Computed values

Formula  Symmetry  Case  Method  Remark  Principal ¹¹⁹Sn hyperfine coupling constant of smallest magnitude [MHz]  ¹¹⁹Sn hyperfine A-tensor eigenvalue with the second-largest absolute value [MHz]  Largest-magnitude principal value of the ¹¹⁹Sn hyperfine tensor [MHz]
rutile SnO2  P42/mnm, tetragonal  V_Sn–Ta_Sn pair, charge -2, spin 1/2, about C1 symmetry, nucleus: Sn with 6 O at 1.97 to 2.10 Å, 5.07 Å from the atom with the most spin  HSE06  the isotropic part lacks core polarization  11.9  14.7  14.8